Computed values

wurtzite AlN co-doped with Li (4.17% of cation sites) and Hf (8.33% of cation sites), single-domain, fully relaxed Al42Hf4Li2N48 supercell, one special quasi-random structure | r²SCAN+rVV10 (remark: this method missed its lab check) | piezoelectric constant d33: 8.2 pm/V | piezoelectric constant d31: -3.2 pm/V | piezoelectric constant d15: -2.8 pm/V | piezoelectric constant d33,f of a clamped film (along c): 5.85 pm/V
a-InGaZnO4 (cooling rate 270 K/ps), O atom (bonded to 2 In, 1 Ga and 1 Zn; 2.72 Å from the defect) at an O vacancy (charge +2; the missing O was bonded to 2 In and 2 Zn; nearest metals In at 2.2 Å, In at 2.4 Å, Zn at 2.7 Å, Zn at 2.9 Å and Zn at 3.1 Å) | DFT (r2SCAN) (remark: such values missed their lab check; a learned potential made the glass) | quadrupole coupling C_Q of ¹⁷O: -2.81 MHz | field-gradient asymmetry η: 0.87
monoclinic HfO2 in P21/c, Si on Hf's site next to Ta on Hf's site, charge +1, C1 symmetry, local vibrational mode: the 2nd highest of 2, mainly a stretch of O-Si | PBEsol at r²SCAN's lattice (remark: its lab check passed, but had no case like this; may lie within the host's longitudinal optical band) | harmonic wavenumber: 830 cm-1
monoclinic ZrO2(-111) with a bridging hydroxyl coverage of 4.5 OH/nm², reaction O-H* + O-Hf(NEtMe)3* → (O)2Hf(NEtMe)2* + HNEtMe (later ligand exchange; following O-H* + Hf(NEtMe)4 → O-Hf(NEtMe)3* + HNEtMe; the grafted Hf is bonded to two O of the surface), 1.33 nm² surface cell | transition-state theory on r²SCAN+rVV10 (remark: this method missed its lab check on barriers; the products lie above the transition state) | log10 of the rate constant of crossing the barrier in s⁻¹ (100 °C): -0.6 | log10 of the rate constant of crossing the barrier in s⁻¹ (200 °C): 2.3 | log10 of the rate constant of crossing the barrier in s⁻¹ (300 °C): 4.2 | log10 of the rate constant of crossing the barrier in s⁻¹ (400 °C): 5.6